compound  space group  case  functional  lattice thermal conductivity [W/(m K)]  isotopically pure lattice thermal conductivity [W/(m K)]  lattice thermal conductivity in 100 nm grains [W/(m K)]  lattice thermal diffusivity [mm²/s]  isochoric heat capacity [MJ/(m³ K)]  heat capacity weighted anharmonic linewidth percent of frequency
chalcopyrite NaPN2  I-42d  at 300 K  DFT-r2SCAN  18  18  10  7.2  2.45  1.3
tetragonal ZnAgPS4  I-4  at 300 K  DFT-r2SCAN  1.8  1.8  1.1  1.1  1.62  3.2
triclinic Ti2FeMnO6  P1  at 300 K  r²SCAN+U  7.4  7.4  4.8  2.5  2.96  2.6
RuSbO4  P21/c  at 600 K  DFT-r2SCAN  17  18  11  5.2  3.36  1.5